Simulation summary

* N vacancy near the interface of SiO2 on Si3N4 (model 2), d = 1.2 Å from interface 2 into a-Si3N4, local coordination 3 × Si: HISS (remark: one site in one model; a metastable level in HSE06; the defect moves or rebonds away from this site; the same calculation in HSE06 missed its lab check) Fermi level above the amorphous Si3N4 VBM at which charge states +1 and 0 have equal formation energy 3.45 eV